Simulation summary

N-for-O substitution with extra H near the interface of a-SiO₂ capping a-InGaZnO₄ (model 2), z = 1.5 Å into amorphous InGaZnO₄, with z = 0 at interface 1; TASK (remark: one site in one model; the glass itself may hold the carrier; the passivant doesn't stay bonded at the defect; a nearby site is lower; a lower state of another sort isn't counted; includes a wider rearrangement of the stack; an unsure charge correction; its depth differs with its charge; the same calculation in HSE06 missed its lab check); (+4/0) charge transition level above the a-InGaZnO₄ VBM: 0.49 eV
O vacancy with 2 N in place of 2 O beside it near the interface of amorphous Al₂O₃ on amorphous InGaZnO₄, z = 6.4 Å into amorphous InGaZnO₄, with z = 0 at interface 1; r2SCAN (remark: one site in one model; the glass itself may hold the carrier; includes a wider rearrangement of the stack; an unsure charge correction; the same calculation in HSE06 missed its lab check); (+4/+3) charge transition level above the a-InGaZnO₄ VBM: 0.76 eV; (+3/0) charge transition level above the a-InGaZnO₄ VBM: 0.87 eV